With r2SCAN+D4, we obtain for Lu2OSI2 (P21/m, monoclinic) a lowest optical vibration at Γ of 34 cm⁻¹ and a highest vibration at Γ, with the longitudinal shift of 537 cm⁻¹. With DFT (r2SCAN), we obtain for I-Cu2WS4 a volume of 22.3 Å³/atom. Calculations on Zr4Cu3 (P6/mmm) with anisotropic Eliashberg theory in PBEsol yield a superconducting temperature by anisotropic Eliashberg theory of 16.7 K. With r2SCAN+rVV10, we obtain for Tl2MoO4 (P-1, triclinic) a net magnetic moment of 0.00 μB/atom. With r2SCAN+rVV10, we obtain for behierite (TaBO4) a density of 8.05 g/cm³, an energy above competing phases of -89 meV/atom and a cohesive energy of 7.33 eV/atom. In the lab, it shows a density of 7.86 g/cm³ (behierite). Calculations on VReO6 (P1, triclinic) with DFT (r2SCAN) yield a volume of 12.4 Å³/atom. With DFT (r2SCAN), we obtain for CoTe2 (P-3m1) a phonon-limited resistivity at 300 K of 26.6 μΩ cm. With DFT (r2SCAN), we obtain for β-Zn2P2O7 a density of 4.28 g/cm³, an energy above competing phases of 10 meV/atom and a cohesive energy of 4.87 eV/atom. Measurements on Zn2P2O7 (α, C2/c) find a density of 4.13 g/cm³ (single crystal, X-ray density, X-ray diffraction). With DFT (r2SCAN), we obtain for LaAu2Si2 (I4/mmm) a density of 9.98 g/cm³, an energy above competing phases of -33 meV/atom, a cohesive energy of 4.72 eV/atom and a states at Fermi level of 0.26 per eV per atom. With DFT (PBEsol), we obtain for BaAu (Fm-3m, cubic) a logarithmic mean energy of the phonons that couple of 6.5 meV and a product of λ and the phonons' mean square energy of 17 meV². With DFT (r2SCAN), we obtain for K2MoGe2 (R-3, rhombohedral) a net magnetic moment of 0.00 μB/atom. Calculations on CaPd2Si2 (I4/mmm, tetragonal) with DFT (r2SCAN) yield a contrast of the reflectance between polarisations at 633 nm of 12 points, a mean ε2 of the transitions between bands from 800 to 2500 nm of 31.1, a mean absorption of a small sphere in water from 700 to 1350 nm of 5.4 μm² per μm³ and a mean absorption of a small sphere in water from 400 to 700 nm of 32.4 μm² per μm³. With DFT (r2SCAN), we obtain for Ga3Si2P3 (R3m, rhombohedral) a formation energy of -0.38 eV/atom. With r2SCAN+rVV10, from the optical spectrum, we obtain for Li2InBi (Fm-3m, cubic) a plasma energy of the free electrons of 1.70 eV. With DFT (r2SCAN), we obtain for Li3Pt4Al (P-6m2, hexagonal) a volume of 14.1 Å³/atom. Calculations on chalcopyrite-type CuPN2 with Boltzmann equation in r2SCAN yield a mean lattice thermal conductivity at 300 K by the Boltzmann equation in r2SCAN of 14.43 W/(m K). Calculations on BTeO3F (R3, rhombohedral) with r2SCAN+rVV10 yield a net magnetic moment of 0.00 μB/atom. Calculations on AgIn3Se5 (C222, orthorhombic) with hybrid DFT (HSE06) yield a theoretical band gap of 1.03 eV. With r2SCAN+rVV10, we obtain for Sr2GaNbO6 (R-3) a mean mass of the heavier carrier of 2.07 mₑ and a ratio of the heavier carrier's mean mass to the lighter one's of 1.01. Calculations on Ba2BeF6 (Fm-3m, cubic) with hybrid DFT (HSE06) yield a static dielectric constant of 13.8. With r2SCAN+rVV10, we obtain for Na2Ca2Ta3O10 (I4/mmm) a ratio of the second-greatest to the greatest of the three principal plasma energies of 1. With r2SCAN+rVV10, we obtain for 3R-MoSe2 (R3m) a net magnetic moment of 0.00 μB/atom. Calculations on Cs3RhClF5 (Cm, monoclinic) (temperature: 300) with PET-MAD, anharmonic (SCPH), on a structure that the potential relaxed and DFT didn't yield an anharmonicity σ, without zero-point motion, at 300 K by SCPH in a learned potential of 0.26. Calculations on TlHS (P21, monoclinic) with HSE06+D3 yield a volume of 21.4 Å³/atom.